With r2SCAN, we obtain for Cu at the W(001)/TiN(001) coincidence interface (one solute atom per 0.80 nm², with TiN strained -0.2% and -0.2% to fit a 8:9 surface-cell match at 45° rotation) (remark: not checked against measurements; an idealized interface, with no sites tried inside the TiN) a fracture-surface segregation energy of a solute from a substitutional site in bulk W to the TiN fracture surface, negative if bound of 0.69 eV.